Relaxed structures from a DFT study of the In vacancy at the In core of the 30° Shockley partial in InP (F-43m)

They can include metastable forms and reference structures, such as a clean host or a free molecule. Learned potentials proposed many of the starting structures, and made any amorphous part.

The defect in the dipole's cell (In287P288, charge +3), relaxed in r2SCAN:
575
Lattice="22.3452 -20.4671 0.9988 21.172 20.4671 -0.9253 0 0 16.707" pbc="T T T"
P 12.997 9.809 -0.386
In 29.911 10.618 -0.353
In 27.551 7.2 -0.261
P 27.517 9.751 -0.265
In 15.42 10.661 -0.273
P 15.44 13.238 -0.262
P 17.888 6.4 -0.213
P 25.145 6.365 -0.191
In 20.306 7.234 -0.182
P 20.277 9.789 -0.202
In 22.692 10.629 -0.204
P 22.693 13.185 -0.169
In 25.102 14.028 -0.207
In 17.875 14.056 -0.179
P 22.808 2.962 -0.09
In 17.963 3.847 -0.138
In 25.204 3.814 -0.118
P 17.938 16.622 -0.098
P 25.125 16.583 -0.125
In 20.375 17.474 -0.074
In 15.855 0.45 0.049
P 13.52 -0.478 0.146
P 27.845 -0.484 0.078
P 20.543 -0.429 0.065
In 22.949 0.41 0.061
P 25.53 -3.87 0.245
P 18.285 -3.83 0.216
In 20.691 -2.982 0.191
In 13.542 -3.033 0.294
In 27.93 -3.035 0.28
P 30.517 -7.232 0.43
P 32.951 -3.737 0.446
In 11.171 -6.571 0.473
In 32.927 -6.329 0.532
P 11.222 -4.058 0.489
P 8.738 -7.309 0.61
In 6.344 -3.015 0.73
In 35.397 -3.013 0.84
P 6.388 -0.452 0.868
In 4.056 0.463 0.984
P 42.898 -0.43 1.071
In 40.499 0.437 1.116
P 35.708 -0.447 1.169
P 4.41 2.997 1.237
In 6.863 3.828 1.306
P 6.921 6.385 1.429
In 35.979 3.95 1.453
P 35.978 6.473 1.522
P 9.972 -0.642 1.63
P 33.572 3.124 1.648
In 9.358 7.199 1.633
In 31.169 7.19 1.636
In 33.545 0.642 1.674
P 11.892 2.925 1.726
P 31.145 9.746 1.693
In 11.787 10.664 1.692
In 28.873 3.684 1.753
P 28.797 6.267 1.769
P 14.238 6.396 1.78
P 16.638 9.812 1.829
In 26.309 10.613 1.827
P 26.449 2.936 1.949
In 14.299 3.836 1.859
P 21.52 6.379 1.913
In 16.659 7.247 1.862
In 23.929 7.222 1.893
P 23.9 9.776 1.88
In 19.063 10.642 1.882
P 19.077 13.204 1.912
P 26.303 13.168 1.865
In 21.498 14.046 1.925
P 19.18 2.983 1.972
In 21.59 3.825 1.985
P 21.552 16.606 2.01
In 23.97 17.465 1.986
P 24.195 -0.451 2.148
In 12.24 0.412 2.147
In 26.597 0.391 2.125
In 21.948 -16.614 2.228
P 31.399 -0.484 2.169
P 16.946 -0.421 2.2
In 19.347 0.433 2.157
P 19.528 -17.477 2.262
P 22.006 -14.059 2.321
In 24.427 -13.211 2.338
P 21.912 -3.837 2.288
In 17.092 -2.975 2.308
In 24.32 -3.003 2.314
In 17.221 -13.167 2.371
P 24.443 -10.652 2.377
P 17.2 -10.624 2.411
In 19.612 -9.782 2.37
In 26.866 -9.813 2.434
P 19.574 -7.231 2.362
P 26.854 -7.25 2.413
In 14.743 -6.406 2.44
In 21.986 -6.392 2.354
P 14.701 -3.85 2.408
P 29.248 -3.835 2.396
In 12.369 -9.836 2.538
In 29.274 -6.401 2.499
In 9.957 -3.107 2.471
In 31.696 -3.023 2.526
P 31.722 -10.689 2.586
P 12.351 -7.288 2.593
P 34.149 -7.22 2.642
In 7.531 -6.45 2.704
In 36.584 -6.41 2.841
P 7.555 -3.9 2.768
In 7.82 0.424 2.8
P 36.641 -3.836 2.926
In 39.089 -3.007 3.005
P 2.947 -0.441 3.084
In 0.558 0.435 3.13
P 39.294 -0.443 3.206
In 36.948 0.488 3.278
P 8.137 2.923 3.378
P 37.109 3.026 3.521
In 34.783 7.285 3.633
P 10.583 6.31 3.744
In 10.593 3.724 3.755
In 32.326 3.94 3.753
P 32.371 6.46 3.76
P 12.997 9.795 3.804
In 29.934 10.617 3.789
In 12.997 7.217 3.855
In 27.577 7.181 3.859
P 27.538 9.742 3.885
In 15.422 10.643 3.918
P 15.443 13.214 3.943
P 15.522 2.983 3.987
P 30.003 2.976 3.95
In 17.947 3.832 4.043
In 25.229 3.816 4.029
P 17.879 6.392 3.964
P 25.163 6.366 3.968
In 20.299 7.231 3.994
P 20.276 9.79 3.972
In 22.692 10.634 3.969
P 22.705 13.194 4.004
In 17.873 14.044 4.007
In 25.119 14.045 3.964
P 25.182 16.607 4.047
P 22.828 2.969 4.074
P 17.931 16.609 4.096
In 20.361 17.462 4.111
P 20.59 -0.431 4.232
In 15.658 0.436 4.25
In 22.983 0.42 4.22
In 30.128 0.451 4.178
P 23.129 -17.478 4.313
In 25.556 -16.617 4.33
P 27.779 -0.469 4.256
In 18.359 -16.593 4.36
P 25.627 -14.061 4.431
P 18.396 -14.043 4.449
In 20.813 -13.193 4.415
P 23.203 -7.239 4.449
P 18.308 -3.833 4.391
P 25.566 -3.847 4.412
In 20.707 -2.983 4.369
P 13.22 -0.433 4.372
In 28.053 -13.22 4.508
P 28.083 -10.657 4.534
P 20.813 -10.638 4.457
In 16.002 -9.787 4.512
In 23.23 -9.797 4.461
P 15.969 -7.241 4.513
In 18.372 -6.385 4.453
In 25.621 -6.408 4.486
In 13.469 -2.984 4.474
In 27.988 -3.023 4.456
P 13.6 -10.651 4.6
P 30.517 -7.24 4.607
In 30.509 -9.817 4.655
In 11.109 -6.367 4.653
In 32.941 -6.381 4.723
P 11.054 -3.777 4.679
P 32.972 -3.79 4.663
P 8.737 -7.294 4.772
In 6.429 -3.009 4.897
In 35.418 -3.014 5.022
P 6.726 -0.447 4.99
In 4.28 0.421 5.121
P 42.854 -0.442 5.266
In 40.476 0.443 5.326
P 35.702 -0.438 5.352
P 4.447 2.975 5.4
In 6.887 3.811 5.462
In 35.989 3.946 5.638
P 6.932 6.374 5.592
P 35.983 6.473 5.712
P 33.567 3.154 5.844
In 9.362 7.201 5.802
In 33.54 0.671 5.865
P 11.843 2.893 5.936
In 31.147 7.288 5.86
P 31.138 9.823 5.883
In 11.789 10.663 5.88
In 28.778 3.857 6.027
P 14.223 6.379 5.972
P 28.764 6.397 5.983
In 16.651 7.232 6.044
P 16.636 9.798 6.018
P 23.906 9.771 6.047
In 26.317 10.603 5.98
P 26.301 13.157 6.035
P 19.194 2.987 6.141
P 26.413 2.961 6.143
In 14.271 3.81 6.052
P 21.53 6.381 6.082
In 23.941 7.218 6.057
In 19.063 10.633 6.061
P 19.081 13.195 6.093
In 21.502 14.042 6.1
In 23.978 17.469 6.147
In 21.605 3.828 6.151
P 21.56 16.602 6.182
P 31.379 -0.462 6.297
P 16.971 -0.424 6.296
P 24.171 -0.445 6.336
In 19.365 0.437 6.29
In 26.557 0.414 6.319
P 19.52 -17.472 6.438
In 21.94 -16.608 6.406
P 22.004 -14.053 6.498
In 24.422 -13.2 6.516
P 19.578 -7.226 6.545
In 21.99 -6.388 6.533
P 14.705 -3.848 6.535
P 21.922 -3.833 6.468
In 17.095 -2.976 6.465
In 24.332 -2.998 6.481
In 17.225 -13.164 6.553
P 17.204 -10.619 6.597
P 24.442 -10.643 6.553
In 19.617 -9.778 6.551
In 26.864 -9.808 6.613
P 26.853 -7.244 6.587
In 14.755 -6.399 6.598
P 29.238 -3.838 6.586
In 12.104 0.407 6.568
In 12.376 -9.81 6.679
P 12.358 -7.27 6.685
In 29.275 -6.41 6.677
In 31.665 -3.019 6.696
P 31.723 -10.688 6.762
P 34.152 -7.223 6.845
In 7.531 -6.472 6.882
In 9.923 -3.106 6.908
In 36.582 -6.396 7.032
P 7.527 -3.923 6.983
P 36.627 -3.819 7.132
In 39.079 -3.001 7.193
P 2.992 -0.434 7.176
In 7.678 0.442 7.224
In 0.601 0.436 7.251
P 39.258 -0.436 7.406
In 36.896 0.492 7.523
P 8.092 2.962 7.58
P 9.93 -0.632 7.736
P 37.114 3.032 7.705
In 34.776 7.323 7.812
In 32.323 3.958 7.949
P 10.575 6.33 7.924
P 32.367 6.483 7.941
In 10.562 3.748 7.952
In 12.99 7.237 8.041
P 12.99 9.82 8.001
In 29.916 10.633 7.989
P 29.988 3.015 8.126
P 17.895 6.401 8.14
In 27.536 7.245 8.072
P 20.285 9.788 8.148
P 27.515 9.787 8.078
In 22.701 10.625 8.143
In 15.42 10.656 8.1
P 15.438 13.23 8.134
In 25.11 14.019 8.139
P 15.558 2.988 8.159
In 17.97 3.848 8.213
In 25.204 3.824 8.227
P 25.146 6.374 8.157
In 20.315 7.232 8.168
P 22.699 13.181 8.18
In 17.877 14.046 8.185
P 25.128 16.576 8.225
In 30.14 0.483 8.316
P 22.81 2.971 8.261
P 17.94 16.609 8.273
In 20.377 17.468 8.287
P 20.545 -0.423 8.417
P 27.786 -0.445 8.423
In 22.948 0.42 8.406
In 15.86 0.454 8.403
P 23.148 -17.477 8.475
In 18.362 -16.593 8.542
In 25.574 -16.616 8.487
In 20.7 -2.976 8.542
P 13.523 -0.472 8.499
P 25.635 -14.059 8.597
P 18.403 -14.042 8.628
In 20.818 -13.191 8.596
P 20.82 -10.637 8.634
In 23.236 -9.793 8.641
P 23.21 -7.236 8.626
In 18.364 -6.374 8.631
P 18.293 -3.819 8.568
P 25.565 -3.841 8.586
In 13.545 -3.026 8.647
In 27.976 -3.001 8.64
In 28.064 -13.225 8.675
P 28.087 -10.658 8.708
In 15.993 -9.77 8.69
P 15.955 -7.221 8.693
In 25.626 -6.402 8.663
P 13.578 -10.603 8.779
In 30.511 -9.811 8.832
P 30.519 -7.232 8.786
In 11.175 -6.562 8.825
P 11.225 -4.049 8.842
P 32.956 -3.743 8.849
In 32.934 -6.339 8.907
P 8.741 -7.295 8.957
In 6.347 -3.02 9.079
In 35.407 -2.938 9.221
P 6.39 -0.455 9.218
In 4.059 0.464 9.333
P 42.936 -0.438 9.423
In 40.55 0.435 9.471
P 35.609 -0.375 9.587
P 4.412 2.999 9.589
In 6.866 3.833 9.659
In 35.98 3.958 9.809
P 6.925 6.392 9.783
P 35.99 6.485 9.875
P 9.973 -0.639 9.98
P 33.572 3.17 9.996
In 9.362 7.212 9.988
In 31.155 7.299 10.046
P 11.893 2.928 10.081
P 14.243 6.397 10.138
P 31.14 9.834 10.071
In 11.776 10.719 10.072
In 14.302 3.837 10.213
In 28.779 3.906 10.199
P 28.76 6.436 10.164
In 16.666 7.243 10.218
P 16.648 9.806 10.19
P 23.906 9.778 10.234
In 19.073 10.638 10.236
In 26.313 10.619 10.188
P 26.307 13.173 10.22
P 19.185 2.985 10.326
P 26.425 2.973 10.329
In 21.595 3.828 10.342
P 21.527 6.382 10.267
In 23.935 7.226 10.25
P 19.087 13.199 10.27
In 21.507 14.042 10.279
In 23.978 17.461 10.338
P 31.38 -0.437 10.401
P 21.56 16.601 10.366
P 24.173 -0.443 10.51
In 12.24 0.415 10.501
In 19.353 0.437 10.512
In 26.551 0.423 10.486
P 19.55 -17.477 10.602
In 21.964 -16.611 10.574
P 21.924 -3.828 10.638
P 16.952 -0.415 10.553
P 22.014 -14.055 10.674
In 17.231 -13.156 10.724
In 24.433 -13.205 10.692
P 24.446 -10.645 10.732
In 19.621 -9.774 10.724
P 19.583 -7.222 10.714
In 21.994 -6.384 10.707
In 17.099 -2.968 10.661
In 24.335 -2.998 10.66
In 33.592 0.755 10.689
P 17.21 -10.613 10.764
In 26.867 -9.805 10.788
P 26.85 -7.241 10.766
In 14.752 -6.39 10.795
P 14.706 -3.837 10.762
P 29.222 -3.83 10.758
In 9.959 -3.104 10.825
P 31.724 -10.672 10.944
In 12.379 -9.799 10.902
In 29.268 -6.4 10.851
In 31.631 -2.973 10.888
P 12.357 -7.258 10.951
P 34.119 -7.144 11.059
In 7.536 -6.448 11.058
P 7.558 -3.897 11.121
In 36.566 -6.359 11.214
In 7.819 0.425 11.151
P 36.6 -3.777 11.329
In 39.081 -3.012 11.37
P 2.963 -0.444 11.438
In 0.579 0.437 11.486
P 39.382 -0.463 11.56
In 37.043 0.438 11.601
P 8.137 2.926 11.732
P 37.167 2.999 11.824
In 34.795 7.304 11.982
In 29.95 0.634 12.135
In 10.593 3.728 12.108
In 32.431 4.014 12.096
P 10.584 6.316 12.097
P 32.373 6.519 12.139
In 12.997 7.227 12.206
P 12.999 9.808 12.155
In 29.927 10.645 12.178
P 15.525 2.98 12.339
P 30.043 3.115 12.298
P 17.885 6.388 12.319
P 25.153 6.378 12.341
In 20.304 7.23 12.349
In 27.554 7.225 12.287
P 20.283 9.788 12.327
P 27.529 9.777 12.271
In 22.698 10.634 12.326
In 15.424 10.654 12.268
P 15.446 13.226 12.289
In 25.124 14.045 12.323
P 22.82 2.973 12.441
In 17.95 3.829 12.397
In 25.213 3.829 12.417
P 22.711 13.193 12.359
In 17.879 14.044 12.361
P 25.186 16.607 12.403
P 17.936 16.606 12.453
In 20.365 17.462 12.463
P 27.77 -0.455 12.639
P 20.591 -0.429 12.591
In 15.659 0.434 12.603
In 22.982 0.426 12.597
P 23.137 -17.473 12.666
In 18.388 -16.586 12.697
In 25.563 -16.611 12.683
P 18.313 -3.83 12.743
In 20.713 -2.981 12.721
P 13.22 -0.43 12.726
P 25.635 -14.054 12.784
P 18.409 -14.037 12.798
In 20.823 -13.186 12.769
P 20.819 -10.632 12.811
In 23.235 -9.789 12.817
P 23.208 -7.231 12.804
In 18.377 -6.382 12.806
In 25.626 -6.396 12.846
P 25.564 -3.833 12.769
In 13.471 -2.98 12.83
In 27.99 -3.029 12.841
In 28.06 -13.206 12.862
P 28.093 -10.639 12.887
In 16.01 -9.779 12.865
P 15.974 -7.234 12.867
P 13.608 -10.636 12.956
In 30.518 -9.787 13.011
P 30.52 -7.201 12.962
In 11.11 -6.356 13.015
P 11.054 -3.768 13.036
P 8.735 -7.272 13.141
In 32.892 -6.199 13.122
P 32.825 -3.539 13.14
In 6.432 -3.008 13.252
P 6.728 -0.446 13.345
In 35.313 -2.843 13.373
P 33.61 0.721 13.37
In 4.283 0.423 13.479
P 42.88 -0.444 13.623
P 35.607 -0.22 13.656
In 40.512 0.452 13.683
P 4.447 2.978 13.756
In 6.887 3.815 13.816
In 36.032 3.895 13.921
P 6.935 6.38 13.945
P 33.688 2.863 14.014
P 35.978 6.427 14.046
In 9.364 7.21 14.154
In 11.785 10.696 14.216
P 11.842 2.892 14.287
P 14.227 6.373 14.315
In 31.145 7.269 14.251
P 31.136 9.807 14.256
In 14.271 3.805 14.401
P 28.773 6.345 14.363
P 21.523 6.38 14.443
In 16.652 7.231 14.393
In 23.931 7.223 14.429
P 16.641 9.797 14.362
P 23.9 9.775 14.412
In 19.066 10.633 14.413
In 26.308 10.613 14.365
P 19.086 13.195 14.445
P 26.297 13.165 14.404
P 19.187 2.983 14.499
P 26.425 2.958 14.51
In 21.595 3.827 14.517
In 28.819 3.787 14.453
In 21.505 14.044 14.453
P 21.564 16.604 14.535
In 23.98 17.472 14.5
In 19.361 0.433 14.648
P 16.968 -0.429 14.651
P 24.185 -0.446 14.701
In 26.576 0.417 14.74
P 19.53 -17.463 14.79
In 21.948 -16.604 14.761
P 21.916 -3.836 14.823
In 17.094 -2.981 14.819
In 24.325 -3.001 14.844
P 22.01 -14.049 14.852
In 17.218 -13.182 14.899
In 24.428 -13.195 14.869
P 17.199 -10.635 14.948
P 24.448 -10.638 14.907
In 19.611 -9.786 14.905
P 19.574 -7.233 14.899
P 26.861 -7.233 14.944
In 21.986 -6.392 14.889
P 14.704 -3.854 14.889
In 12.102 0.406 14.922
In 12.372 -9.821 15.038
In 26.87 -9.797 14.966
P 12.355 -7.279 15.041
In 14.753 -6.406 14.953
In 29.282 -6.378 15.034
P 29.248 -3.812 14.951
P 31.726 -10.675 15.113
P 34.144 -7.18 15.17
In 31.525 -2.555 15.216
In 7.526 -6.464 15.251
P 7.525 -3.917 15.343
In 9.922 -3.105 15.266
In 36.572 -6.348 15.351
P 36.607 -3.761 15.417
In 39.071 -2.981 15.531
P 2.991 -0.431 15.535
In 0.599 0.437 15.618
In 7.677 0.442 15.58
P 39.236 -0.416 15.726
In 36.874 0.532 15.804
P 8.091 2.962 15.933
P 9.929 -0.632 16.093
P 37.114 3.054 16.051
In 34.758 7.259 16.145
In 32.376 3.711 16.159
P 32.39 6.289 16.244
In 10.561 3.747 16.303
P 10.574 6.328 16.273
In 30.365 -0.042 16.433
P 30.088 2.647 16.384
In 12.992 7.229 16.379
P 15.552 2.984 16.512
P 23.142 -17.475 16.836
In 25.57 -16.616 16.844
In 18.367 -16.589 16.895
In 20.815 -13.194 16.947
P 25.634 -14.059 16.951
P 18.4 -14.041 16.98
In 28.064 -13.226 17.029
P 20.814 -10.642 16.988
In 15.978 -9.798 17.04
In 23.23 -9.802 16.995
P 15.945 -7.244 17.046
P 23.199 -7.248 16.981
In 18.353 -6.387 16.984
In 25.615 -6.422 17.021
P 13.566 -10.657 17.125
P 28.088 -10.658 17.06
In 30.512 -9.81 17.185
